## potassium trifluoroberyllate (P212121)
PBE results
density: 2.22 g/cm³
energy above competing phases: -12 meV/atom
cohesive energy: 4.76 eV/atom

## SrZnBi2 (I4/mmm)
r2SCAN results
density: 7.90 g/cm³
energy above competing phases: 13 meV/atom
cohesive energy: 2.49 eV/atom
states at Fermi level: 0.16 per eV per atom

## NiCoPS3 (Pmn21)
r²SCAN+rVV10 results
density: 4.74 g/cm³
energy above competing phases: 32 meV/atom
cohesive energy: 4.30 eV/atom

## CaGeO3 (I4/mcm)
r2SCAN results
density: 5.16 g/cm³
energy above competing phases: 78 meV/atom
cohesive energy: 5.35 eV/atom
experiment: CaGeO3 (perovskite, Pnma): density = 5.17 g/cm³

## CeMg8Zn (Cm)
r2SCAN results
density: 2.95 g/cm³
energy above competing phases: 75 meV/atom
cohesive energy: 1.93 eV/atom
states at Fermi level: 0.56 per eV per atom

## HgZn2F6 (Pmn21)
r2SCAN results
density: 6.35 g/cm³
energy above competing phases: 41 meV/atom
cohesive energy: 3.19 eV/atom

## Ba3P2Se8 (P-3m1)
r²SCAN+rVV10 results
density: 4.88 g/cm³
energy above competing phases: 29 meV/atom
cohesive energy: 4.01 eV/atom

## Li2BaPbO4 (I-42m)
r2SCAN results
density: 6.03 g/cm³
cohesive energy: 4.30 eV/atom